Calculated properties

Task: estimate the r2SCAN meta-GGA result for CrCo4Ga3 [P4/mmm].
Answer: nearest neighbours (Co–Ga) 2.46 Å and nearest neighbours (Cr–Co) 2.46 Å

Task: estimate the HSE06 hybrid DFT result for Se$_{4}$Zr$_{3}$ [#176].
Answer: calculated band gap 0.00 eV